Calculated properties

When monoclinic Mg2 S2 Se3 Te1 Zn4 (space group C2, monoclinic) is calculated with HSE06, the calculated bandgap energy is 2.5 eV. We ran PBEsol on SrGeNb2O8 (space group C2/m) and found that its calculated bandgap energy is 3.8 eV. When cubic Au1 Ge1 Sc1 (space group F-43m, cubic) (+1.6% [111] uniaxial strain, lateral dimensions fixed) is calculated with evGW0@r²SCAN, the calculated bandgap energy is 0.3 eV. When trigonal Al1 B1 N2 (space group P3m1, trigonal) (+6.75% shear, axes [11-20] and [1-100]) is calculated with BLYP, the calculated bandgap energy is 3.0 eV. When Cs3RbPb4Br12 (space group Pm) is calculated with r²SCAN-L, the calculated bandgap energy is 3.1 eV. When tetragonal Hf2 Lu2 O5 Se2 (space group I4/mmm, tetragonal) is calculated with r²SCAN+D3(BJ), the calculated bandgap energy is 2.6 eV. We ran HSE06 on Hf3Ru2Ni (space group P4/mmm) (on the lattice of Hf3Ru2Ir) and found that its calculated bandgap energy is 0.0 eV. We ran HSE06 on rhombohedral Al7 As1 N2 P4 (space group R3m, rhombohedral) (in the unit cell of Ga7N2P4As) and found that its calculated bandgap energy is 0.4 eV. When orthorhombic As3 Ga3 In1 Sb1 (space group Amm2, orthorhombic) (pressurized to 0.5 GPa) is calculated with M06, the calculated bandgap energy is 1.1 eV. When wurtz-kesterite copper zinc silicon sulfide (+2% [100] uniaxial strain, lateral dimensions fixed) is calculated with HSE06, the calculated bandgap energy is 2.9 eV. When unstrained Cu2ZnSiS4 (wurtz-stannite, Pmn21) is measured, the band gap is 3.1 eV (indirect, E parallel to c, extrapolated to 0 K). We ran r²SCAN+rVV10 on tetragonal Ag4 Te4 Ti1 (space group I-42m, tetragonal) (-4.5% (110) biaxial strain, out-of-plane dimension fixed) and found that its calculated bandgap energy is 1.0 eV. When KCaBr3 (space group Cmcm) is calculated with EV93, the calculated bandgap energy is 5.1 eV.